crystal & system & theory & result \\
\hline
Ge(111), with one H on each top Ge atom & etch step (*Ge)SiH2F + HF(g) → *GeH + SiH2F2(g) (HF breaking the last Si-Ge back bond), 1.25 nm² cell & r2SCAN+rVV10 & ZPE(TS) − ZPE(adsorbed reactant) -0.11 eV; zero-point energy difference, transition state minus isolated reactants -0.05 eV; ZPE correction to the reactant adsorption energy 0.06 eV; zero-point correction ΔE$_{ZPE}$ to the energy of reaction from isolated reactants to isolated products 0.02 eV \\
(11$\bar{2}$0) face of 4H-SiC terminated by hydrogen & reaction CH4(g) + H* → CH3* + H2(g) (exchange with a surface group; the two bonds swap partners) at a surface Si atom, 1.07 nm² cell & r2SCAN+rVV10 & ΔE$_{ZPE}$ for the forward barrier from the adsorbed state -0.06 eV; zero-point correction to E$_{TS}$ − E(separated reactants) -0.05 eV; zero-point energy correction to the adsorption energy before reaction 0.01 eV; ΔZPVE from isolated reactants to isolated products -0.17 eV \\